compound & space group & theory & result \\
\hline
scandium oxysulphide & P-3m1 & r2SCAN meta-GGA & average on-site force constant of Sc 211 N/m; average on-site force constant of O 193 N/m; average on-site force constant of S 127 N/m \\
La2InO2 & I4/mmm & r2SCAN meta-GGA & phonon band centre 205 cm-1; Debye temperature from the mean phonon frequency 393 K; largest phonon DOS gap 60 cm-1; vibrational energy at 0 K 38.1 meV atom⁻¹; specific heat capacity at constant volume c$_{V}$ (T = 298 K) 0.263 J g⁻¹ K⁻¹ \\